DFT results

We ran HSE on HgSbO3 (space group P-31m) and found that its calculated E_g is 2.0 eV.

When ReK2NCl4 (space group P4mm) is calculated with rev-vdW-DF2, the mass per unit volume is 3.46 g/cm³ and the ΔE vs. competing phases is 63 meV atom⁻¹.

We ran HSE on PdPt2S6 (space group P21/c) and found that its calculated E_g (direct) is 2.39 eV, its mass per unit volume is 5.57 g/cm³ and its ΔE vs. competing phases is -1 meV atom⁻¹.

We ran r²SCAN on Al5Ta3C2 (space group P-3m1) and found that its mass per unit volume is 7.85 g/cm³, its ΔE vs. competing phases is 147 meV atom⁻¹, its cohesive energy E_c is 6.01 eV per atom and its density of states at the Fermi level is 0.32 per eV per atom.

When BiPtLi (space group F-43m) (wavelength: 633, thickness: 10) is calculated with r²SCAN, the b* (yellowness/blueness) is 30, the chroma C* is 30, the solar absorptivity of a planar surface is 32 %, the visible light transmittance of a film 10 nm thick is 56 %, the energy width of the hyperbolic regime is 0.00 eV and the polarization-dependent reflectance difference (633 nm) is 0 points.

When CaLi2 (space group Fd-3m) is calculated with r²SCAN, the mass per unit volume is 1.05 g/cm³, the ΔE vs. competing phases is -18 meV atom⁻¹, the cohesive energy E_c is 1.77 eV per atom and the density of states at the Fermi level is 0.72 per eV per atom.

We ran r²SCAN on AlSc3Li3Ge2 (space group P-62m) and found that its mass per unit volume is 3.35 g/cm³, its ΔE vs. competing phases is 31 meV atom⁻¹, its cohesive energy E_c is 3.70 eV per atom and its density of states at the Fermi level is 0.18 per eV per atom.

We ran r2SCAN+rVV10 on GaSbO4 (space group I41md) and found that its calculated Kane energy at the minimum direct band gap is 0.00 eV.

When MgTl2I2Cl2 (space group I4/mmm) is calculated with r2SCAN+rVV10, the mean atomic volume is 31 Å³ per atom.

When PbB2H8 (space group P-3m1) is calculated with r²SCAN, the mass per unit volume is 3.28 g/cm³ and the cohesive energy E_c is 3.10 eV per atom.

When GaF3 (space group R-3c) (gap: HSE06, wavelength: 589, thickness: 500) is calculated with r²SCAN, the calculated Kane energy at the minimum direct band gap is 0.00 eV.

We ran r²SCAN on PdP2 (space group C2/c) and found that its mass per unit volume is 5.52 g/cm³, its ΔE vs. competing phases is -166 meV atom⁻¹ and its cohesive energy E_c is 4.12 eV per atom. Measurements on it find a density of 5.638 g/cm³ (x-ray).

When HfBCl (space group R3m) is calculated with r2SCAN+rVV10, the net magnetic moment μ is 0.0 Bohr magnetons per atom.

When 2H-MoTe2 (space group P63/mmc) is calculated with vdW-DF-cx, the mass per unit volume is 7.88 g/cm³ and the ΔE vs. competing phases is -87 meV atom⁻¹. In experiments on it, the density is 7.7 g/cm³.

When Na2MgF4 (space group Pbam) is calculated with r²SCAN, the calculated E_g (direct) is 7.45 eV.

We ran HSE on Li3ClF6 (space group C2/m) and found that its net magnetic moment μ is 0.0 Bohr magnetons per atom.

When InPtTa (space group F-43m) is calculated with r2SCAN, of the electrons alone, the index of refraction (n) is 4.421 and the optical birefringence is 0.000.

We ran r²SCAN on Rb2SrHfO4 (space group Pc) and found that its net magnetic moment μ is 0.0 Bohr magnetons per atom.

We ran HSE on SrBaNBr (space group R-3m) and found that its calculated E_g is 2.4 eV.

When Li4AgCl5 (space group I4/mmm) is calculated with a fit to the RPA's screening (on r2SCAN's bands), the inverse screening length is 1.30 Å⁻¹.

When orthorhombic CaCl2 (space group Pnnm) is calculated with r2SCAN+rVV10, the minimum principal component of κ_ph(300 K) from the BTE at the r²SCAN level is 2.23 W/(m·K), the proportion of κ_lat due to interband phonon tunnelling at 300 K (r2SCAN with vdW interactions) is 9 %, the mean phonon Γ/ω (r2SCAN+vdW, 300 K) is 3.2 %, the highest-to-lowest directional ratio of lattice thermal conductivity κ_l at 300 K obtained by solving the BTE with r2SCAN force constants is 1.24, the phonon mean free path at 50% cumulative lattice thermal conductivity at 300 K (BTE, r2SCAN) is 6.0 nm and the κ_L (avg., isotopically pure, 300 K, r2SCAN-BTE) is 2.57 W/(m·K).

When ScS2CN (space group Pmmn) is calculated with r2SCAN+rVV10, the mass per unit volume is 2.00 g/cm³ and the cohesive energy E_c is 5.51 eV per atom.

When inverse perovskite PbSr3N is calculated with GGA-PBE, the net magnetic moment μ is 0.0 Bohr magnetons per atom.

When RbIBr2 (space group Pnma) is calculated with r2SCAN+rVV10 (remark: without LO-TO splitting), the ω_max(Γ) is 189 cm^-1.